Computed values

In2SeS2 [Cm] by r2SCAN meta-GGA → net spin moment 0.00 μ_B/atom
Ti6ThCeO16 [Cm] by r2SCAN meta-GGA → cell volume per atom 12.2 Å3/atom
SnNb3CsSb2 [P-3m1] by r²SCAN+rVV10 → calculated bandgap 0.00 eV
Na3LuY2(P2S6)3 [P1] by DD-r²SCANH with spin-orbit coupling → calculated bandgap 4.27 eV
AlBeAgTe3 [Cm] by r²SCAN+rVV10 → cell volume per atom 27.4 Å3/atom
Be2ZnCdO4 [Pc] by r2SCAN meta-GGA → calculated bandgap 2.64 eV
Mg2NiO3 [P4/mmm] by HSE06 hybrid DFT → largest atom-resolved magnetic moment 1.68 μ_B, spontaneous magnetization 0.00 T, lowest energy among non-FM spin configurations, referenced to FM -89 meV per magnetic atom
MoGaAl [Amm2] by r2SCAN meta-GGA → G-modulus 110 GPa, Young modulus 270 GPa